Calculated properties

We ran DFT-PBEsol on In2AuAg (Fm-3m) and found that its ΔH_f is -0.03 eV atom⁻¹.

We ran PBEsol+D3 on PbZn3TeSSe2 (Cm) and found that its ΔH_f is -0.48 eV atom⁻¹.

When Hf2N2Se (P-3m1) is calculated with r²SCAN+rVV10 (remark: doubtful: it includes the strain energy of another functional's geometry), the ΔH_f is -2.01 eV atom⁻¹.

We ran DFT-r2SCAN on PtGe4S2Se3 (R3m) and found that its ΔH_f is -0.08 eV atom⁻¹.

When K4STe (R-3m) is calculated with DFT-PBEsol, the ΔH_f is -1.02 eV atom⁻¹.

When WTiRuNi (Pmmm) is calculated with optPBE-vdW, the ΔH_f is -0.17 eV atom⁻¹.

We ran PET-MAD-S 1.6 (machine-learned potential) on GaAl4P2As3 (I-4m2) and found that its ΔH_f is -0.61 eV atom⁻¹.

We ran PET-OMat-S (machine-learned potential) on RuIrNiAl3 (P3m1) and found that its ΔH_f is -0.78 eV atom⁻¹.

We ran r²SCAN+rVV10 on CdHg2ZnS4 (Cm) (remark: doubtful: it includes the strain energy of another functional's geometry) and found that its ΔH_f is -0.58 eV atom⁻¹.

When IrAsTe (Pmn21) is calculated with SCAN+rVV10, the ΔH_f is -0.53 eV atom⁻¹.

We ran OFR2 on BaSr2FeO5 (Immm) (remark: doubtful: it includes the strain energy of another functional's geometry) and found that its ΔH_f is -2.42 eV atom⁻¹.

When YInN2 (I41/amd) is calculated with vdW-DF-cx (remark: doubtful: it includes the strain energy of another functional's geometry), the ΔH_f is -1.09 eV atom⁻¹.